GGA-PBEsol gives CrAu2 (space group Pnma, orthorhombic) (3 GPa) a longest Au–neighbour distance in the first coordination sphere of 2.867 Å and a relative change in volume ΔV/V_0 of -1.888 %.
HSE06+D3 predicts that AuS2Cl (space group C2221) (+0.5% uniaxial strain along [100]) has a longest Au–neighbour distance in the first coordination sphere of 2.470 Å and an average lateral strain of -0.218 %.